DFT results

InAl3SbAs3 (P3m1, No. 156) was studied in PET-MAD-S 1.6 (machine-learned potential), where its formation energy equals -0.4 eV per atom.
MgCu2Zn (P4/mmm, No. 123) was studied in DFT-r2SCAN, where its formation energy equals -0.1 eV per atom.
Within DFT (LDA), MgInAlTe4 (I-4, No. 82) (remark: doubtful: it includes the strain energy of another functional's geometry) is found to have a formation energy of -0.5 eV per atom.
Within DFT-r2SCAN, La2S2Se (Immm, No. 71) is found to have a formation energy of -2.4 eV per atom.
KRb2TeF (P4/mmm) was studied in SevenNet-l3i5 (machine-learned potential), where its formation energy equals -1.7 eV per atom.
BaCoF6 (R-3m, No. 166) was studied in WC (remark: doubtful: it includes the strain energy of another functional's geometry), where its formation energy equals -2.5 eV per atom.
Within DFT-HSE06, Rb3YI6 (R-3, No. 148) is found to have a formation energy of -1.7 eV per atom.
W2Ru3Ir3 (P-6m2, No. 187) was studied in DFT-HSE06, where its formation energy equals -0.4 eV per atom.
BeZn3STe3 (R3m) was studied in PET-MAD-S 1.6 (machine-learned potential), where its formation energy equals -0.6 eV per atom.
Within DFT-HSE06, LiGaSnS4 (I-4) (remark: doubtful: it includes the strain energy of another functional's geometry) is found to have a formation energy of -0.8 eV per atom.
Within DFT-PBEsol, ScPt2Ga (P63/mmc) is found to have a formation energy of -1.0 eV per atom.
SnTaSbO6 (C2) was studied in vdW-DF-cx (remark: doubtful: it includes the strain energy of another functional's geometry), where its formation energy equals -2.1 eV per atom.
Within DFT (LDA), GaIn3As2PSb (Cm, No. 8) is found to have a formation energy of -0.2 eV per atom.
Within DFT-r2SCAN, Mo2VC (P63/mmc) is found to have a formation energy of 0.0 eV per atom.
Within PET-OMat-S+D3(BJ) (machine-learned potential), La2H2ClI3 (P3m1, No. 156) is found to have a formation energy of -1.7 eV per atom.
IrPtGe (F-43m, No. 216) was studied in DFT-PBEsol, where its formation energy equals -0.3 eV per atom.
Hf2MnPd (Fm-3m, No. 225) was studied in RPA@r2SCAN (remark: doubtful: it includes the strain energy of another functional's geometry), where its formation energy equals -0.4 eV per atom.
Na2SnBr4 (Cmmm, No. 65) was studied in MS1, where its formation energy equals -1.3 eV per atom.
MoRu (P21/m, No. 11) was studied in MS-PBEl (remark: doubtful: it includes the strain energy of another functional's geometry), where its formation energy equals 0.2 eV per atom.
Within MACE-MPA-0 (machine-learned potential), RuAuZn2 (P4/mmm, No. 123) is found to have a formation energy of -0.1 eV per atom.
Be2Hg2STe3 (Pmm2, No. 25) was studied in AM05 (remark: doubtful: it includes the strain energy of another functional's geometry), where its formation energy equals -0.2 eV per atom.
Within DFT-r2SCAN, Ba2MnO2Cl2 (I4/mmm, No. 139) (remark: not the ground state; doubtful: it includes the strain energy of another functional's geometry) is found to have a formation energy of -2.7 eV per atom.
Within r2SCAN+D3(BJ), As3PTe6 (Pm, No. 6) is found to have a formation energy of 0.1 eV per atom.
Within DFT-PBEsol, Ca2AlBiO6 (I4/m) is found to have a formation energy of -2.3 eV per atom.
Within MACE-MPA-0 (machine-learned potential), ZnSnO3 (Pnma, No. 62) is found to have a formation energy of -1.6 eV per atom.
ZnCd3Sb8 (P1, No. 1) was studied in DFT-PBEsol, where its formation energy equals 0.0 eV per atom.
KNaZnTe2 (I-4m2, No. 119) was studied in WC, where its formation energy equals -0.7 eV per atom.
Within DFT (LDA), Ba2BiO6 (Fm-3m, No. 225) (remark: doubtful: it includes the strain energy of another functional's geometry) is found to have a formation energy of -1.5 eV per atom.
Within DFT-HSE06, MnPtBr6 (R-3, No. 148) is found to have a formation energy of -0.7 eV per atom.
BaSbSi (P-6m2, No. 187) was studied in rev-vdW-DF2, where its formation energy equals -0.4 eV per atom.
As measured, AuSn (hexagonal, P63/mmc) has a formation enthalpy of -30.5 kJ/mol (298 K). AuSn (P2/m) was studied in OFR2 (remark: doubtful: it includes the strain energy of another functional's geometry), where its formation energy equals 0.0 eV per atom.
In2Ga3P4Sb (R3m, No. 160) was studied in DFT-PBEsol, where its formation energy equals -0.2 eV per atom.